PBE gives rhombohedral RuLaSrBaO6 (R3, No. 146) (-3% biaxial strain in the (0001) plane) an atomic volume of 15.6 Å³/atom.
MACE-MPA-0 (machine-learned potential) predicts that orthorhombic ordered Sn0.5Si0.5O2 (C2221, No. 20) has an atomic volume of 17.9 Å³/atom.